Formula & Space group & Case & Theory & Result \\
\hline
Th$_{2}$Pb & No. 139 & - & linear response in r2SCAN & electron-phonon coupling constant λ (r2SCAN) 0.38 \\
BaIn$_{2}$Br$_{4}$ & No. 59 & - & r2SCAN+rVV10, averaged at 300 K & average effective mass of holes 0.30 m₀ \\
Li3In3W2O12 & R3 & - & r2SCAN, of the electrons alone, at long wavelengths & index of refraction 2.130; refractive index anisotropy (Δn) 0.020 \\
Sc3RhO6 & R3 & - & r2SCAN+rVV10 & D$_{calc}$ 4.89 g/cc; energy relative to the most stable decomposition products 54 meV/atom; E$_{coh}$ 6.67 eV/atom \\
SiPCl & No. 156 & - & r2SCAN+rVV10 & hole effective mass in the heaviest direction 1.05 m₀; splitting between the top two valence bands at the VBM 2.90 eV; minimum energy separation to the next conduction band for states near the CBM 0.63 eV; minimum splitting between the top two valence bands near the VBM 2.50 eV; limited density-of-states mass m$_{de}$ for electrons 1.85 m₀ \\
SnBaTl$_{2}$Se$_{4}$ & I-42m & - & r2SCAN meta-GGA & calculated energy band gap 1.29 eV \\
LiFeTi$_{2}$O$_{6}$ & No. 146 & - & r2SCAN+U & calculated lowest direct bandgap 2.75 eV \\
AgMoAsO$_{6}$ & No. 143 & - & r2SCAN meta-GGA & total magnetic moment per atom 0.00 μB/atom \\
NbSCl & No. 164 & - & r2SCAN+D4 & formation energy -1.44 eV/atom \\
Rb$_{2}$O & No. 62 & - & an optimally tuned hybrid (PBE-based, with a spin-orbit correction) & calculated difference between the minimum direct gap and the fundamental gap with the optimally tuned hybrid functional 0.00 eV \\
Tl$_{2}$Mg$_{3}$Te$_{4}$ & No. 6 & - & r2SCAN+rVV10 & D$_{calc}$ 5.35 g/cc; E$_{coh}$ 2.97 eV/atom \\
Cs$_{2}$PdSb$_{2}$ & No. 63 & - & r2SCAN+rVV10 & total magnetic moment per atom 0.00 μB/atom \\
YPd2 & I4/mmm & - & r2SCAN meta-GGA & formation energy -0.77 eV/atom \\
alpha-CuAlCl$_{4}$ & - & - & optB86b-vdW & formation energy -1.35 eV/atom \\
LaPd$_{2}$H$_{2}$ & No. 191 & - & r2SCAN meta-GGA & total magnetic moment per atom 0.00 μB/atom \\
GaTeCl & No. 58 & - & r2SCAN, of the electrons alone & refractive index anisotropy (Δn) 0.526; index of refraction 2.346 \\
Ta$_{2}$Ni$_{3}$Pt$_{3}$ & No. 11 & - & r2SCAN meta-GGA & D$_{calc}$ 16.72 g/cc; E$_{coh}$ 6.43 eV/atom; N(E$_{F}$) 0.43 per eV per atom \\
chalcopyrite CuGaTe$_{2}$ & No. 122 & - & DD-r2SCANH with spin-orbit coupling & difference between the lowest direct and fundamental band gaps (E$_{dir}$ − E$_{g}$) in DD-r2SCANH 0.00 eV \\
Sr2Cu2O5 & Pbam & - & r2SCAN meta-GGA & rms electron velocity at the Fermi level 2.18 10⁵ m/s \\
GdHS2 & P21/m & - & r2SCAN meta-GGA & largest site-resolved magnetic moment 6.97 μB; saturation magnetisation μ_0M_s 0.00 T; ferromagnetic stabilization energy relative to the lowest competing magnetic order -2 meV per magnetic atom \\
Zr$_{2}$TcCd & No. 123 & - & anisotropic Eliashberg theory in r2SCAN & superconducting transition temperature from anisotropic Eliashberg theory with the r2SCAN functional 5.3 K \\
La$_{3}$NiN$_{3}$ & No. 123 & element: Ni & r2SCAN, with a core hole & average Ni 2p3/2 binding energy (core-hole method) 852.13 eV; range of Ni 2p3/2 core-level binding energies across sites 0.00 eV \\
LiZnP & No. 186 & - & r2SCAN meta-GGA & formation energy -0.62 eV/atom \\
MgIr$_{4}$Al$_{3}$ & No. 229 & - & r2SCAN meta-GGA & D$_{calc}$ 13.34 g/cc; energy relative to the most stable decomposition products -1 meV/atom; E$_{coh}$ 6.07 eV/atom; N(E$_{F}$) 0.13 per eV per atom \\